formula	space group	case	functional	result
La2NiP2	I4/mmm	(100) biaxial strain, ε = +3%	r²SCAN-L	mean density of states in a window of roughly ±0.2 eV centred on E_F 0.285 states/eV per atom; strain energy per atom 14.48 meV/atom; mean in-plane normal stress in the tension-positive convention 3.556 GPa
CaGaAlSe2S2	P21	-	PBEsol	formation energy per atom -1.12 eV/atom
SiGe5	Imm2	-	SevenNet-0 (machine-learned potential)	lowest zone-centre optic mode frequency (negative when imaginary) 70.14 1/cm
Ca2C3	C2/m	-	HSE06	calculated minimum direct band gap 2.028 eV
Cu2SiS2Te	Imm2	under 12 GPa pressure	PBEsol	lowest zone-centre optic mode frequency (negative when imaginary) 47.87 1/cm
Ti2Rh	I4/mmm	(001) biaxial strain, ε = -3.6%	r2SCAN	lowest zone-centre optic mode frequency (negative when imaginary) 182.3 1/cm
MgHfGa6	P4/mmm	-	PBEsol	mean density of states in a window of roughly ±0.2 eV centred on E_F 0.349 states/eV per atom; G_VRH 35.79 GPa; polycrystalline Young's modulus (Hill) 93.69 GPa; elastic stiffness coefficient c11 132.2 GPa; elastic stiffness coefficient c12 55.76 GPa; elastic stiffness coefficient c13 55.48 GPa
SrZnAsF	P4/nmm	-	r2SCAN	calculated electronic band gap 1.07 eV